Simulation summary

In4SbBi3 (Pmma), ordered Pmma structure with 50% unlike-atom pairs by PBE+D3 (remark: doubtful: it includes the strain energy of another functional's geometry) → formation energy -0.01 eV atom⁻¹
strontium tin nitride (SrSn6N8) (Imm2) by MACE-MPA-0 (machine-learned potential) → formation energy 0.10 eV atom⁻¹
L10 NiZn (P4/mmm) by GGA-PBEsol (remark: doubtful: it includes the strain energy of another functional's geometry) → formation energy -0.26 eV atom⁻¹
Ba2MnO3 (C2/c) by PBE+U → formation energy -2.62 eV atom⁻¹
PTaO4 (Cmmm) by MACE-MPA-0 (machine-learned potential) → formation energy -2.02 eV atom⁻¹
ordered Ga0.5Al0.5N (P3m1), ordered P3m1 structure with 17% unlike-atom pairs by PET-OMAD-S (machine-learned potential) → formation energy -1.05 eV atom⁻¹
Ag2PbGeTe4 (Ama2) by r²SCAN → formation energy -0.17 eV atom⁻¹
RuRhCo2 intermetallic (P3m1) by GGA-PBE (remark: doubtful: it includes the strain energy of another functional's geometry) → formation energy 0.11 eV atom⁻¹
rubidium azide (P4/mmm) by LDA (remark: doubtful: it includes the strain energy of another functional's geometry) → formation energy -0.39 eV atom⁻¹ [experiment: RbN3 (I4/mcm): formation enthalpy -0.29 kJ/mol, or -0.000751 eV/atom]
MgCdB4H16 (Cmm2) by PET-OMat-S (machine-learned potential) → formation energy -0.12 eV atom⁻¹
CdAl2Se2Te2 (Ama2), ordered C2 structure with 50% unlike-atom pairs by optB88-vdW (remark: doubtful: it includes the strain energy of another functional's geometry) → formation energy -0.62 eV atom⁻¹
yttrium aluminum oxide (YAl3O6) (R3) by SCAN → formation energy -3.48 eV atom⁻¹